Computed values

crystal, space group, functional, result
SrY₂AgAu₂In₃, Amm2, r2SCAN, wavelength (dip in reflectance) 520 nm; reflectance (dip in reflectance) 49 %
Li2US4, Imma, r2SCAN, energy above hull 112 meV/atom; cohesive energy 4.29 eV/atom; density 4.17 g/cm³; formation energy with spin-orbit coupling -1.397 eV/atom
V₂Co₃Ga₃, Immm, r2SCAN, mean Bader charge (V) 0.59 e; mean Bader charge (Co) -0.47 e; mean Bader charge (Ga) 0.08 e
BaSrHgAs₂, Cmc2₁, r2SCAN+rVV10 shifted to the HSE06 gap, computed onset above band gap 0.23 eV; onset of direct absorption at 10 per μm 1.82 eV; direct absorption at 589 nm 14 per μm; efficiency of an ideal solar cell 0.5 μm thick by direct absorption 20.5 %
Ba₂Zn₃Al, Cm, r2SCAN, permittivity at 633 nm (ε1) -2.8; permittivity at 633 nm (ε2) 14
C22H8I2O2, P21/c, r2SCAN+rVV10, "electrons per atom (filled shells, C 2p) 2.7; band centre from the valence band top (filled shells, C 2p) -5.35 eV; electrons per atom (filled shells, H 1s) 0.7; band centre from the valence band top (filled shells, H 1s) -6.22 eV; electrons per atom (filled shells, O 2p) 4.6; band centre from the valence band top (filled shells, O 2p) -3.70 eV"
BaSmCuS₃, Cmcm, r2SCAN, "electrons per atom (filled shells, Ba 5p) 6.0; band centre from the valence band top (filled shells, Ba 5p) -12.79 eV; electrons per atom (filled shells, Sm 5d) 2.0; electrons per atom (filled shells, Cu 3d) 9.7; band centre from the valence band top (filled shells, Cu 3d) -1.69 eV; electrons per atom (filled shells, S 3p) 5.0"
C₁₄H₁₀Ag₂N₂O₉, C2/c, r2SCAN+rVV10, electron effective mass 3.10 m_e
CrCo7, P-6m2, r2SCAN, unscreened plasma energy of free electrons 4.37 eV; least unscreened plasma energy over polarisations 3.65 eV; lowest plasmon 12.09 eV; plasmonic quality −ε1/ε2 at 633 nm 0.16; sunlight absorbed by an opaque piece 31 %; daylight through a 10 nm film 11 %
Ca₂RhRuO₆, P2₁/c, r2SCAN, elastic constant (C46) -2.9 GPa
Pd₃Au₂B, Immm, r2SCAN, volume 14.8 Å³/atom
Rb3Ac3NpS8, R-3m, r2SCAN+rVV10, "sizes of spin moments (with spin-orbit coupling, Np) 2.80 μB; net spin moment (with spin-orbit coupling) 2.87 μB per formula unit"
Ta₄ZnGeC₂, P-6m2, r2SCAN, quadrupole coupling size (Ge) 54.2 MHz; highest NQR line (Ge) 9.04 MHz; field gradient Vzz (C) 0.05 ×10²¹ V/m²; field gradient's asymmetry (C) 0.00
C₂₄H₂₈Co₂, P-1, HSE06, computed least direct gap 2.65 eV
RaSr₂In₆O₁₂, P-6, r2SCAN, electron density of states mass 0.25 m_e; effective density of conduction states at 300 K 3.2e+18 per cm³; distance to the next conduction band 1.55 eV; hole mass 5.7 m_e; hole density of states mass 18 m_e; effective density of valence states at 300 K 1.9e+21 per cm³
Sr₂MgAu₃Ga₄, P-4m2, r2SCAN, mean Bader charge (Sr) 1.41 e; mean Bader charge (Mg) 1.46 e; mean Bader charge (Au) -1.29 e; mean Bader charge (Ga) -0.10 e
Cu₅Zn₃, Cmmm, r2SCAN, mean Bader basin volume (Cu) 12.3 Å³; mean Bader basin volume (Zn) 12.0 Å³
Ce₆B₂C₃Br₃, P2/m, r2SCAN, mean Bader basin volume (Ce) 22.2 Å³; mean Bader basin volume (B) 12.0 Å³; mean Bader basin volume (C) 16.9 Å³; mean Bader basin volume (Br) 33.2 Å³
K₂PbCdCl₆, P4mm, r2SCAN+rVV10 shifted to the HSE06 gap, onset of direct absorption at 1 per μm 4.09 eV; computed onset above band gap 0.73 eV; onset of direct absorption at 10 per μm 4.17 eV; direct absorption at 589 nm 0.00 per μm; efficiency of an ideal solar cell 0.5 μm thick by direct absorption 0.0 %
Li3CrF6, C2/c, r2SCAN+U, mean Bader charge (Li) 0.92 e; mean Bader charge (Cr) 2.06 e; mean Bader charge (F) -0.80 e
C₁₄H₁₂N₂NiO₄, P2₁/c, r2SCAN+rVV10, mean Bader charge (N) -0.69 e; mean Bader charge (H) 0.16 e; mean Bader charge (Ni) 1.07 e; mean Bader charge (C) 0.17 e; mean Bader charge (O) -0.97 e
Y₃MgFe₈, R3m, r2SCAN + SOC, magnetic anisotropy constant -0.059 MJ/m³; magnetic anisotropy energy -0.0089 meV per magnetic atom; spin magnetisation 0.99 T
LaRh, Pnma, r2SCAN, unscreened plasma energy of free electrons 2.66 eV; least unscreened plasma energy over polarisations 2.16 eV; lowest plasmon 10.54 eV; plasmonic quality −ε1/ε2 at 633 nm 0.01; sunlight absorbed by an opaque piece 42 %; daylight through a 10 nm film 18 %
HoNi₉In₂, P4/mbm, r2SCAN, volume 13.3 Å³/atom